- Hf5 Sn3 (space group P63/mcm), neutral interstitial boron (B_i), 32-atom cell: r2SCAN+rVV10 DOS within ~0.4 eV of E_F 0.516 states/eV per atom
- Ba1 Pt1 Zn3 (space group I4mm), neutral zinc-site vacancy (V_Zn) (4-fold site), 25-atom cell, from the pure elements: DFT-PBEsol formation energy 0.84 eV